Calculated properties

Ta5Cr2 [R-3m, no. 166], -0.75% equibiaxial strain in (0001)
functional: PET-OMAD-S (machine-learned potential)
volume: 15.7 Å³ per atom